Simulation summary

- LiCu2Si [Fm-3m], grain-boundary-free, perfectly rough surfaces (p = 0), orientationally averaged: r²SCAN + a Boltzmann size-effect model (remark: not checked against measurements; its bulk resistivity comes from a calculation that missed its lab check) thin-film resistivity at 295 K (5 nm thick) 13.6 μΩ cm, thin-film resistivity at 295 K (10 nm thick) 9.70 μΩ cm, thin-film resistivity at 295 K (20 nm thick) 7.53 μΩ cm, thin-film resistivity at 295 K (50 nm thick) 6.15 μΩ cm
- Li2AgSn [F-43m], grain-boundary-free, perfectly rough surfaces (p = 0), orientationally averaged: RPBE + a Boltzmann size-effect model (remark: not checked against measurements; its bulk resistivity comes from a calculation that missed its lab check) thin-film resistivity at 295 K (5 nm thick) 22.5 μΩ cm, thin-film resistivity at 295 K (10 nm thick) 16.8 μΩ cm, thin-film resistivity at 295 K (20 nm thick) 13.7 μΩ cm, thin-film resistivity at 295 K (50 nm thick) 11.9 μΩ cm
- CrB-type TaB, (100) single crystal, transport along [001], fully diffuse surface scattering (p = 0): r²SCAN + a Boltzmann size-effect model (remark: not checked against measurements; its bulk resistivity comes from a calculation that missed its lab check) thin-film resistivity at 295 K (5 nm thick) 20.8 μΩ cm, thin-film resistivity at 295 K (10 nm thick) 14.7 μΩ cm, thin-film resistivity at 295 K (20 nm thick) 11.2 μΩ cm
- rock-salt ZrN [Fm-3m], monocrystalline with (001) top facet, current flow in the plane of that facet and normal to [110], zero surface specularity: r²SCAN + a Boltzmann size-effect model (remark: not checked against measurements; its bulk resistivity comes from a calculation that missed its lab check; the phonons aren't converged) thin-film resistivity at 295 K (5 nm thick) 19.2 μΩ cm, thin-film resistivity at 295 K (10 nm thick) 16.7 μΩ cm, thin-film resistivity at 295 K (20 nm thick) 15.4 μΩ cm
- HfIr3 [Pm-3m], monocrystalline with (001) top facet, current flow in the plane of that facet and normal to [100], zero surface specularity: r²SCAN + a Boltzmann size-effect model (remark: not checked against measurements; its bulk resistivity comes from a calculation that missed its lab check) thin-film resistivity at 295 K (5 nm thick) 19.8 μΩ cm, thin-film resistivity at 295 K (10 nm thick) 15.3 μΩ cm, thin-film resistivity at 295 K (20 nm thick) 12.9 μΩ cm
- bcc V, grain-boundary-free, perfectly rough surfaces (p = 0), orientationally averaged: RPBE + a Boltzmann size-effect model (remark: the mean free path is too short for Boltzmann transport to be reliable) thin-film resistivity at 295 K (5 nm thick) 29.0 μΩ cm, thin-film resistivity at 295 K (10 nm thick) 27.3 μΩ cm, thin-film resistivity at 295 K (20 nm thick) 26.4 μΩ cm, thin-film resistivity at 295 K (50 nm thick) 26.0 μΩ cm
- CaZn2Al2 [I4/mmm], (001) top surface, current along [100], single crystal with fully diffuse surfaces: r²SCAN + a Boltzmann size-effect model (remark: not checked against measurements; its bulk resistivity comes from a calculation that missed its lab check) thin-film resistivity at 295 K (5 nm thick) 14.4 μΩ cm, thin-film resistivity at 295 K (10 nm thick) 11.2 μΩ cm, thin-film resistivity at 295 K (20 nm thick) 9.44 μΩ cm
- V2AlC MAX phase [P63/mmc], grain-boundary-free, perfectly rough surfaces (p = 0), orientationally averaged: PBEsol + a Boltzmann size-effect model (remark: not checked against measurements; its bulk resistivity comes from a calculation that missed its lab check) thin-film resistivity at 295 K (5 nm thick) 41.3 μΩ cm, thin-film resistivity at 295 K (10 nm thick) 32.6 μΩ cm, thin-film resistivity at 295 K (20 nm thick) 27.9 μΩ cm, thin-film resistivity at 295 K (50 nm thick) 25.3 μΩ cm
- LiPd [P-6m2], grain-boundary-free, perfectly rough surfaces (p = 0), orientationally averaged: r²SCAN + a Boltzmann size-effect model (remark: not checked against measurements; its bulk resistivity comes from a calculation that missed its lab check) thin-film resistivity at 295 K (5 nm thick) 20.3 μΩ cm, thin-film resistivity at 295 K (10 nm thick) 13.1 μΩ cm, thin-film resistivity at 295 K (20 nm thick) 8.99 μΩ cm, thin-film resistivity at 295 K (50 nm thick) 6.27 μΩ cm
- MgAu2Ga [P63/mmc], grain-boundary-free, perfectly rough surfaces (p = 0), orientationally averaged: RPBE + a Boltzmann size-effect model (remark: not checked against measurements; its bulk resistivity comes from a calculation that missed its lab check) thin-film resistivity at 295 K (5 nm thick) 33.9 μΩ cm, thin-film resistivity at 295 K (10 nm thick) 25.0 μΩ cm, thin-film resistivity at 295 K (20 nm thick) 20.2 μΩ cm, thin-film resistivity at 295 K (50 nm thick) 17.2 μΩ cm
- NiAs-type PtBi [P63/mmc], (10-11) top surface, current in that plane and perpendicular to [-12-10], single crystal with fully diffuse surfaces: r²SCAN + a Boltzmann size-effect model (remark: not checked against measurements; its bulk resistivity comes from a calculation that missed its lab check) thin-film resistivity at 295 K (5 nm thick) 23.7 μΩ cm, thin-film resistivity at 295 K (10 nm thick) 18.1 μΩ cm, thin-film resistivity at 295 K (20 nm thick) 15.4 μΩ cm
- B19 MoPt, monocrystalline with (100) top facet, current flow in the plane of that facet and normal to [010], zero surface specularity: r²SCAN + a Boltzmann size-effect model (remark: not checked against measurements; its bulk resistivity comes from a calculation that missed its lab check) thin-film resistivity at 295 K (5 nm thick) 51.5 μΩ cm, thin-film resistivity at 295 K (10 nm thick) 42.5 μΩ cm, thin-film resistivity at 295 K (20 nm thick) 37.5 μΩ cm
- LiAg2Ge [Fm-3m], grain-boundary-free, perfectly rough surfaces (p = 0), orientationally averaged: RPBE + a Boltzmann size-effect model (remark: not checked against measurements; its bulk resistivity comes from a calculation that missed its lab check) thin-film resistivity at 295 K (5 nm thick) 27.8 μΩ cm, thin-film resistivity at 295 K (10 nm thick) 21.6 μΩ cm, thin-film resistivity at 295 K (20 nm thick) 18.4 μΩ cm, thin-film resistivity at 295 K (50 nm thick) 16.6 μΩ cm
- MgNi2Sn [Fm-3m], (111) top surface, current along [10-1], single crystal with fully diffuse surfaces: r²SCAN + a Boltzmann size-effect model (remark: not checked against measurements; its bulk resistivity comes from a calculation that missed its lab check) thin-film resistivity at 295 K (5 nm thick) 17.3 μΩ cm, thin-film resistivity at 295 K (10 nm thick) 13.1 μΩ cm, thin-film resistivity at 295 K (20 nm thick) 10.8 μΩ cm
- Li2AuGa [F-43m], averaged over orientations, single crystal with fully diffuse surfaces: r²SCAN + a Boltzmann size-effect model (remark: not checked against measurements; its bulk resistivity comes from a calculation that missed its lab check) thin-film resistivity at 295 K (5 nm thick) 16.8 μΩ cm, thin-film resistivity at 295 K (10 nm thick) 12.7 μΩ cm, thin-film resistivity at 295 K (20 nm thick) 10.6 μΩ cm, thin-film resistivity at 295 K (50 nm thick) 9.27 μΩ cm
- CsCl-type PdCu, grain-boundary-free, perfectly rough surfaces (p = 0), orientationally averaged: r²SCAN + a Boltzmann size-effect model (remark: not checked against measurements; its bulk resistivity comes from a calculation that missed its lab check) thin-film resistivity at 295 K (5 nm thick) 13.2 μΩ cm, thin-film resistivity at 295 K (10 nm thick) 8.81 μΩ cm, thin-film resistivity at 295 K (20 nm thick) 6.37 μΩ cm, thin-film resistivity at 295 K (50 nm thick) 4.77 μΩ cm